First-principles data

TaAu2 (space group No. 191) by DFT (r2SCAN) -> wavenumber of the lowest-lying optical phonon at the Brillouin zone centre (negative if imaginary) 44.13 cm⁻¹
RbScHf2O6 (space group No. 123) by DFT (PBEsol) -> wavenumber of the lowest-lying optical phonon at the Brillouin zone centre (negative if imaginary) -168.7 cm⁻¹, average ε_∞ 4.509, orientationally averaged refractive index in the long-wavelength limit 2.123
MnOs4Co2Pd (space group No. 139) by DFT (PBEsol) -> wavenumber of the lowest-lying optical phonon at the Brillouin zone centre (negative if imaginary) -156.1 cm⁻¹
TaNb5W4Co2 (space group No. 107) by PET-OMat-S (machine-learned potential) -> wavenumber of the lowest-lying optical phonon at the Brillouin zone centre (negative if imaginary) 70.29 cm⁻¹
Ga2AsBi (space group No. 122) by PET-OMAD-S (machine-learned potential) -> wavenumber of the lowest-lying optical phonon at the Brillouin zone centre (negative if imaginary) 43.74 cm⁻¹
H8Zn3P2O12 (space group No. 14) by CHGNet 0.3.0 (machine-learned potential) -> wavenumber of the lowest-lying optical phonon at the Brillouin zone centre (negative if imaginary) 54.14 cm⁻¹
Rh3Co2 (space group No. 166) by MACE-MPA-0 (machine-learned potential) -> wavenumber of the lowest-lying optical phonon at the Brillouin zone centre (negative if imaginary) 81.00 cm⁻¹
CsRbCu2H4 (space group No. 216) by PET-OMat-S (machine-learned potential) -> wavenumber of the lowest-lying optical phonon at the Brillouin zone centre (negative if imaginary) 82.11 cm⁻¹
HfZrCoSi2 (space group No. 119) by DFT (PBEsol) -> wavenumber of the lowest-lying optical phonon at the Brillouin zone centre (negative if imaginary) 76.41 cm⁻¹
C30H32N2O2 (space group P-1), at 4 GPa by HSE06+D3(BJ) (remark: doubtful: the cell isn't fully relaxed) -> wavenumber of the lowest-lying optical phonon at the Brillouin zone centre (negative if imaginary) 66.56 cm⁻¹
MnPt2Ni5 (space group No. 65) by MACE-MPA-0 (machine-learned potential) -> wavenumber of the lowest-lying optical phonon at the Brillouin zone centre (negative if imaginary) 78.79 cm⁻¹
hexagonal La2O3 (space group P-3m1), -1% biaxial strain in the (11-20) plane by DFT (PBEsol) -> wavenumber of the lowest-lying optical phonon at the Brillouin zone centre (negative if imaginary) 105.7 cm⁻¹, average ε_∞ 4.896, orientationally averaged refractive index in the long-wavelength limit 2.213; vs expt.: unstrained La2O3 (P-3m1): electronic permittivity 4 (from refractive index squared), refractive index 2.03 (at 589 nm)